{"formula": "Ta3Sn", "sg": "Pm-3n", "case": "+1.2% biaxial strain in the (001) plane", "xc": "DFT-PBEsol", "calculated band gap [eV]": 0.00, "measured": "unstrained Ta3Sn (A15, Pm-3n): band gap 0 eV (a metal, no gap)"}
{"formula": "ordered GeZr0.5Ti0.5O3", "sg": "#107", "xc": "DFT (r2SCAN)", "calculated band gap [eV]": 1.89}
{"formula": "ordered Zr0.75Hf0.25O2", "sg": "#123", "xc": "PBE+rVV10L", "remark": "doubtful", "hole mass (harmonic mean over directions) [m_e]": 0.714}
{"formula": "VNbO4", "sg": "Pmmm", "case": "+0.5% biaxial strain in the (001) plane", "xc": "DFT-PBE", "longest distance from O to its first shell of neighbours [Å]": 2.041, "strain normal to the (001) plane [%]": -0.243}
{"formula": "WHfSe4", "sg": "#7", "xc": "DFT (r2SCAN)", "density of states within about 0.4 eV of the Fermi level [states/eV per atom]": 0.445}
{"formula": "YAl4BN6", "sg": "P3m1", "xc": "PET-MAD-S 1.6 (machine-learned potential)", "lowest optical phonon at the zone centre (negative if imaginary) [cm⁻¹]": -68.88}
{"formula": "CdPbSSe", "sg": "#186", "case": "-0.75% uniaxial strain along [0001]", "xc": "GLLB-SC", "calculated smallest direct gap [eV]": 2.269}
{"formula": "Co8W3Ti", "sg": "#115", "xc": "DFT-PBE", "remark": "doubtful: the run may have ended in a false, metastable or unconverged electronic or spin state", "density of states within about 0.4 eV of the Fermi level [states/eV per atom]": 1.553, "largest spin moment on one atom [μB]": 0.000}
{"formula": "Cr3InO4Cl4", "case": "two-dimensional crystal, +1.5% biaxial strain in its plane", "xc": "hybrid DFT (HSE06)", "remark": "doubtful", "electron affinity [eV]": 4.00}
{"formula": "TiSnPb2O6", "sg": "#160", "xc": "vdW-DF-C09", "remark": "doubtful", "mean electron mass [m_e]": 0.87}
{"formula": "Zr2La2O7", "sg": "#227", "case": "+0.5% uniaxial strain along [111]", "xc": "DFT-PBEsol", "calculated smallest direct gap [eV]": 3.859}
{"formula": "Pb2ScKO6", "sg": "#38", "case": "at 10 GPa", "xc": "DFT-PBEsol", "density of states within about 0.2 eV of the Fermi level [states/eV per atom]": 0.021}